Within HSEsol, La_{Th} in cubic Laves phase Mg2Th (1 in 8) is found to have a mean density of states in a window of roughly ±0.4 eV centred on EF of 0.778 states/eV per atom. Within DFT-LDA, the (11-20) surface of InAl4N2P3 (R3m) (5.5 Å film) is found to have a CBM depth below vacuum of 4.75 eV. Within DFT (PBEsol), the (311) surface of CrIr3 (Pm-3m) (6.8 Å film) is found to have a mean density of states in a window of roughly ±0.2 eV centred on EF of 1.149 states/eV per atom, a degree of spin polarisation around EF of 20.31 % and a highest spin moment of any atom of 2.487 μ_B. Within DFT (PBEsol), orthorhombic RbHg2InTe4 (#23) is found to have a speed of sound (shear waves, polycrystal) of 1.109 km/s and a Debye temperature ΘD from the average sound velocity of 110.3 K. Within DFT (r2SCAN), a rhombohedral ordered Cd0.5Hg0.5O(11-20) slab (#166) (7.0 Å film) is found to have a CBM depth below vacuum of 4.34 eV. Within DFT (r2SCAN), an orthorhombic Ca2BN2Cl(001) slab (#62) (13.4 Å film) is found to have a CBM depth below vacuum of 2.46 eV. Sn substituting for Mg in MgMn2Rh3 (P4/mmm) (1 in 4) was studied in DFT (r2SCAN), where its mean density of states in a window of roughly ±0.4 eV centred on EF equals 0.740 states/eV per atom, its degree of spin polarisation around EF equals 53.35 %, its total magnetization of the cell equals 33.97 μ_B and its highest spin moment of any atom equals 3.851 μ_B. Within r2SCAN+D3(BJ), an ultrathin sheet of rhombohedral TaVMo2O11 (#160) (2 layers) (remark: doubtful) is found to have an E_vac − E_VBM of 9.12 eV.